r2SCAN run on Ru2HfSi (Fm-3m, cubic) finished: energy of formation = -0.84 eV per atom
r2SCAN run on Zr2Se (Pnnm) finished: energy of formation = -1.06 eV per atom
r2SCAN+rVV10 run on In4PbBi4 (I4/m) finished: energy of formation = 0.07 eV per atom
r2SCAN run on Eu3InO (Pm-3m, cubic) finished: energy of formation = -1.53 eV per atom
r2SCAN+U+rVV10 run on CdNbOF5·4H2O (P21, monoclinic) finished: energy of formation = -1.85 eV per atom
r2SCAN run on La2Ni4ZnSi3 (P4mm, tetragonal) finished: energy of formation = -0.65 eV per atom
r2SCAN run on La5IrSe4 (I4/mmm) finished: energy of formation = -1.96 eV per atom
vdW-DF3-opt2 run on Sr2Sb (R-3m) finished: energy of formation = -0.71 eV per atom